O vacancy near the interface of m-HfO2(001) on a-SiO2, within a-SiO2, 4.8 Å beyond interface 1, first shell of 2 Si by HISS (remark: one site in one model; shallow levels aren't counted) => stable charge with the Fermi level at the VBM of monoclinic HfO2 2 e, stable charge with the Fermi level at the CBM of monoclinic HfO2 0.00 e